Computed values

Ni$_{4}$Sb$_{3}$Te$_{5}$ (space group R3)
functional: DFT-r2SCAN
theoretical band gap with SOC: 0.00 eV

Sc-Co-Ru-Sn compound Sc$_{4}$Co$_{2}$RuSn (space group R$\bar{3}$m)
functional: DFT-r2SCAN
theoretical band gap with SOC: 0.00 eV

Ca-Pt-In compound CaPt$_{4}$In (space group F$\bar{4}$3m)
functional: DFT-r2SCAN
theoretical band gap with SOC: 0.00 eV

Ir-In compound IrIn$_{2}$ (space group I4/mcm)
functional: DFT-r2SCAN
theoretical band gap with SOC: 0.00 eV

Sc-Hf-Fe compound ScHf$_{3}$Fe$_{4}$ (space group R$\bar{3}$m)
functional: DFT-r2SCAN
theoretical band gap with SOC: 0.00 eV

Rb2AcF6 (space group Immm)
functional: DFT-r2SCAN
theoretical band gap with SOC: 0.08 eV

Ca-Au-In compound CaAu$_{2}$In$_{2}$ (space group P2$_{1}$/m)
functional: DFT-r2SCAN
theoretical band gap with SOC: 0.00 eV

CaSbSe2F (space group P4/nmm)
functional: DFT-HSE06
theoretical band gap with SOC: 0.10 eV